Computed values

Formula, Space group, Case, Theory, Remark, Result
Y3Ni2Ga7, Cmmm, -, r2SCAN meta-GGA, -, atomic volume 18.2 Å³ per atom
Li2Ca3Zn2P4, C2/m, -, r2SCAN+rVV10, -, ΔHf -0.98 eV per atom
tetragonal NbSiO₄, I4₁/amd, -, r2SCAN meta-GGA, -, G 87 GPa; Young's modulus 230 GPa
monoclinic Bi₂Cu(SeO₃)₄, P2₁/c, (100) surface plane, r2SCAN meta-GGA, -, E_vac − E_VBM 6.67 eV
orthorhombic rubidium arsenide RbAs, P2₁2₁2₁, -, phonons at Γ and the response to a field (r2SCAN+rVV10), -, static relative permittivity supplied to AMSET 9.8; effective PO phonon energy ħω_PO 12 meV
Fe2P2O7, P21/c, -, Boltzmann equation in r2SCAN+U, without scattering by spins, "ratio of κph along the most conductive direction to that along the least conductive (300 K, Boltzmann equation, r²SCAN+U) 1.55; smallest principal value of the lattice thermal conductivity tensor at room temperature from the Boltzmann transport equation with r²SCAN+U 1.37 W/(m·K); average κ_lat (r2SCAN+U, 300 K) 1.70 W/(m·K)"
Th4GeAs3, Cmmm, -, r2SCAN+rVV10, -, ΔHf -1.45 eV per atom
orthorhombic lithium lead magnesium oxide Li₂PbMgO₄, Pmn2₁, -, r2SCAN meta-GGA, -, atomic volume 12.3 Å³ per atom
cubic Ti-Mn compound Ti₃Mn, Fm-3m, -, optB86b-vdW, -, ΔHf -0.01 eV per atom
monoclinic Sr₂Mn(CO₃)F₅, P2₁/c, -, r2SCAN+U, without scattering by spins, "lattice thermal conductivity along the a axis at room temperature from the Boltzmann transport equation with r2SCAN+U 1.03 W/(m·K); lattice contribution to the thermal conductivity along b at room temperature (Peierls–Boltzmann equation, r2SCAN with a Hubbard U correction) 1.00 W/(m·K); phonon thermal conductivity in the c direction at room temperature from the BTE with r2SCAN+U force constants 1.18 W/(m·K); lattice thermal conductivity along the most conductive direction at room temperature (BTE, r2SCAN+U) 1.21 W/(m·K); κl,avg (300 K, isotopically pure, BTE, r²SCAN+U) 1.08 W/(m·K)"
monoclinic PbCu₂CdSeS₃, Cm, -, Boltzmann equation in r2SCAN, "without scattering by electrons; metallic, and in good metals electrons carry most of the heat; the lattice part leaves out scattering by electrons, so may be too high", max-to-min anisotropy ratio of the phonon thermal conductivity at room temperature from r²SCAN BTE calculations 1.51; smallest eigenvalue of the κL tensor at room temperature (r2SCAN-BTE) 3.52 W/(m·K); average lattice thermal conductivity at room temperature (r2SCAN) 4.5 W/(m·K)
monoclinic lanthanum yttrium scandium oxide LaY₃Sc₄O₁₂, Pm, -, HSE06 hybrid DFT, -, atomic volume 12.5 Å³ per atom